[RPBE] O diffusion along the coincidence interface of Cu(111) with N-terminated wurtzite AlN(000-1), matched at 13:9 surface cells, rotated by 13.9°, AlN strained by -2.2% and -2.2% (remark: the same calculation in r2SCAN missed its lab check; an idealized interface; some host atoms leave their sites in the lowest form; the cell's two interfaces act on each other across the thin layer): energy of the interstitial O above the most stable state of O there = 0.09 eV